Calculated properties

crystal & case & functional & remark & result \\
\hline
bond-breaking step CH$_{3}$OH* → CH$_{2}$OH* + H* on fluorine-precovered rhodium (111), 11.9 F nm⁻² & supercell area of 1.01 nm² & optB88-vdW//rev-vdW-DF2 & the same calculation in rev-vdW-DF2 missed its lab check on clean surfaces' barriers; the barrier may be too high, as the path starts above the reactants' lowest state; only an estimate, as no saddle converged & E$_{TS}$ − E$_{IS}$, with the adsorbed reactant as initial state 1.65 eV \\
the reaction MoCp2Cl2* → MoCp2Cl* + Cl* on Mo(110) & - & optB88-vdW//rev-vdW-DF2 & the same calculation in rev-vdW-DF2 missed its lab check; it probably has a faster way to split; further bonds break past the saddle & E$_{TS}$ − E$_{IS}$, with the adsorbed reactant as initial state 0.28 eV; apparent activation barrier, referenced to the gas-phase reactant -2.81 eV \\
reaction Ir(MeCp)(chd)* → Ir(MeCp)* + chd* on Ir(111) precovered with 1.2 (MeCp) per nm² & 1.61 nm² cell, chd: 1,3-cyclohexadiene & optB88-vdW//rev-vdW-DF2 & the same calculation in rev-vdW-DF2 missed its lab check on clean surfaces' barriers; the path may rise further; only an estimate, as no saddle converged & E$_{TS}$ − E$_{IS}$, with the adsorbed reactant as initial state 1.09 eV \\
the reaction RuOF4* → RuF4* + O* on Ru(0001) precovered with 11.8 F per nm² & 1.02 nm² cell & optB88-vdW//rev-vdW-DF2 & the same calculation in rev-vdW-DF2 missed its lab check on clean surfaces' barriers & E$_{TS}$ − E$_{IS}$, with the adsorbed reactant as initial state 1.29 eV; apparent activation barrier, referenced to the gas-phase reactant 0.92 eV \\